Calculated properties

Compound; Symmetry; Case; Method; Calculated bandgap [eV]
C5H4N2O3S2; P-1, triclinic; P = 1 GPa; HSE06+D3(BJ); 3.0
ZnPd5; P4/mmm, tetragonal; -; r2SCAN; 0.0
C4H9N; P21/c, monoclinic; -; non-SCC DFTB+LJ (tight binding); 13.6
GaZn2Ge; Pmma, orthorhombic; -; optB88-vdW; 0.0
RuSn2; I4/mcm; -1.6% uniaxial strain along [100]; r2SCAN; 0.0
HfNb3Mo3Al; R3; -; HSE12s; 0.0
Ti2V2Cu3; P3m1; -; HISS; 0.0
Mn2N; Pbcn, orthorhombic; non-spin-polarized; HSE06; 0.0
BiInCuNi3; P3m1, trigonal; -; r2SCAN; 0.0
InScNa2Cl6; R3, rhombohedral; R3 configuration, 25% heteroatomic pairs; HSE06; 3.9
W4VSi3; I4/mcm, tetragonal; -; PBEsol; 0.0
VNiO4; C2/m, monoclinic; +3% [010] uniaxial strain, lateral dimensions fixed; PBEsol; 0.0
La2GeBr2; R-3m; on the lattice of La2SnBr2; r2SCAN+rVV10; 0.8
CdZn3S2Se2; Pmm2; -; HSE12s; 2.4
ordered In0.625Ga0.375As0.625Sb0.375; R3m, rhombohedral; +2.4% isotropic strain within the (0001) plane; vdW-DF3-opt2; 0.0
GaBP2; R3m; on the lattice of GaBAs2; HSE06; 1.6